## Hf9Mn4B (P63/mmc)
PBE results
net magnetization: 0.1 μB/atom

## rhombohedral PdCoNi₆ (R3̄m), at 5 GPa
vdW-DF-C09 results
net magnetization: 0.7 μB/atom